| crystal | space group | functional | bulk modulus [GPa] |
|---|---|---|---|
| TaAgO3 | C2/m, monoclinic | r²SCAN | 71 |
| Ta2MgN4 | Fd-3m, cubic | r²SCAN | 214 |
| Ti5Ta3Al2B8C2 | P63/mmc | r²SCAN | 222 |
| Mg2SiTe4 | I-4, tetragonal | r2SCAN+rVV10 | 31 |
| GaTi4ZrHfCsSi9Te2 | Pm, monoclinic | r2SCAN+rVV10 | 97 |
| ordered Sn0.5Si0.5I4 | P213, cubic | r2SCAN+rVV10 | 8 |
| Zr2Li6O7 | C2/c, monoclinic | r²SCAN | 117 |
| Zr15CrO7N17 | P1, triclinic | r²SCAN | 189 |
| NiZr3Si3 | C2/m, monoclinic | r²SCAN | 159 |
| TlRhO4H2 | Pc, monoclinic | r2SCAN+rVV10 | 104 |
| WTaN | P4/nmm, tetragonal | r²SCAN | 340 |
| Ba7Ru4O15Cl2 | R-3m | r²SCAN | 69 |